1. Ta2PtSe6, neutral vacancy on the tantalum sublattice in a sheet, 27 atoms/cell: r2SCAN (remark: doubtful) work function 5.2 eV
2. Pb5STe4 (R-3m): PET-OMat-S (machine-learned potential) elastic constant C44 31.91 GPa, Poisson's ratio (Hill average) 0.291, longitudinal speed of sound in a polycrystal 2.886 km/s, transverse speed of sound in a polycrystal 1.566 km/s, elastic Debye temperature 161.2 K
3. SnCu2S2Se(110) slab (Cmc2_1, #36), 11.6-Å-thick slab: PBEsol surface energy 0.4 J/m2
4. SnCd4GeO8 (C2/m, #12), neutral native germanium interstitial, 28 atoms/cell: r2SCAN largest shift of a host atom 1.800 Å
5. Ta2Ba4O9 (P6_3/m, #176), lead replacing tantalum, 1 of 4 replaced: r2SCAN substitution energy 10.4 eV
6. CV2, (110)-cut slab, approximately 7 Å thick, with Ti on the outermost V sites: PBEsol work function 2.8 eV
7. Al5Ga2InP8 (Pm, #6), neutral vacancy on the phosphorus sublattice (site 6 of 8), 32 atoms/cell: r2SCAN computed gap between filled and empty levels 0.000 eV
8. K2Sn3Te5 (C2/m), (010) surface, 9.0 Å film: PBEsol electron affinity 4.3 eV
9. MgBeSi2P4 (I-4), Pb substituting for Si (site 2 of 2), 1 in 10: r2SCAN substitution energy 1.3 eV
10. PtPdNi2Si2 (P4mm), Cu substituting for Ni, 1 in 8: rVV10 (remark: doubtful: it includes the strain energy of another functional's geometry) substitution energy 1.1 eV
11. SnZnMnSe4 (Imma, #74), lithium replacing zinc, 1 of 4 replaced: r2SCAN lattice constant a 7.636 Å, lattice constant b 7.807 Å, lattice constant c 11.14 Å, mean distance from the doped site to its 4 nearest neighbours 2.533 Å, change in volume per atom -0.120 %
12. ZnHg2STe2(100) slab (I-4m2, #119), 4.3-Å-thick slab: HSEsol computed smallest direct gap 1.695 eV
13. CdZn2CuTi2MgSi2 (Amm2, #38): PBEsol formation energy -0.3 eV/atom
14. Zn4FeSc5 (P4/mmm, #123): PBEsol lattice constant a 3.223 Å, lattice constant c 16.60 Å, density 5.220 g/cm³, mean distance to the nearest neighbour 2.799 Å, shortest distance between two atoms 2.699 Å
15. SnCa3(10-10) slab (P6_3/m, #176), 12.4-Å-thick slab: vdW-DF3-opt1 density of states within about 0.2 eV of the Fermi level 0.486 states/eV per atom
16. CrSr2N3(001) slab (P-1, #2), 6.0-Å-thick slab: HSE06 ionization potential 3.9 eV
17. BaSbAsP (C2, #5): WC (remark: doubtful: it includes the strain energy of another functional's geometry) formation energy -0.6 eV/atom
18. ScLiI4 (C2/m, #12): HSE06+D3 mean spacing of the layers 7.012 Å
19. NbBa2N3 (C2/c, #15): r2SCAN formation energy -1.3 eV/atom
20. CoFeTi2Sb2(110) slab (I-42d, #122), 4.1-Å-thick slab: WC (remark: doubtful) work function 3.9 eV
21. Mo3Hf2Si4(010) slab (P2_1/c, #14), 13.4-Å-thick slab: HSEsol work function 3.8 eV
22. InSb (Cmcm, #63), gallium replacing indium (site 1 of 2), 8.33% Ga-doped: PBEsol (remark: doubtful: the k-mesh, or the interpolation on it, may be too coarse) density of states within about 0.4 eV of the Fermi level 0.365 states/eV per atom
23. Sn3SeTe2(11-20) slab (P-3m1, #164), 8.7-Å-thick slab: HSE06 ionization potential 4.8 eV
24. PbBi2Po4 (R-3m), neutral Pb-on-Bi antisite, 28-atom cell: r2SCAN+rVV10 mean outward shift of the defect site's first shell of neighbours 0.041 Å, largest shift of a host atom 0.050 Å
25. Nb4AlB (P4/mcc), neutral N interstitial, 24-atom cell: HSE06 density of states within about 0.4 eV of the Fermi level 0.382 states/eV per atom
26. Al3NiPtRu(110) slab (P4mm, #99), 6.4-Å-thick slab: r2SCAN+rVV10 (remark: doubtful) density of states within about 0.2 eV of the Fermi level 0.297 states/eV per atom
27. Ti4S6TeSe (Cm, #8): r2SCAN+D3(BJ) volume 21 Å³/atom
28. Zn2TlCsSb2 (P-3m1, #164): r2SCAN+rVV10 computed widest gap near the Fermi level 0.515 eV, computed gap between filled and empty levels 0.515 eV
29. Ag3In (Pmmn): r2SCAN lattice constant a 4.812 Å, lattice constant b 5.942 Å, lattice constant c 5.128 Å, density 9.931 g/cm³, mean distance to the nearest neighbour 2.941 Å, mean distance from In to its 12 nearest neighbours 2.962 Å
30. HgBeS2 (I-42d, #122), zinc replacing beryllium, 1 of 8 replaced: r2SCAN-L (remark: doubtful: it includes the strain energy of another functional's geometry) substitution energy 0.5 eV
31. Fe4Mn3(110) slab (C2/m, #12), 3.8-Å-thick slab: PBEsol+DMFT largest lasting moment of a d shell in the paramagnet 2.706 μB, largest instantaneous moment of a d shell 3.119 μB
32. Al6CuIr (P4/mmm, #123): HSE06 density of states within about 0.4 eV of the Fermi level 0.338 states/eV per atom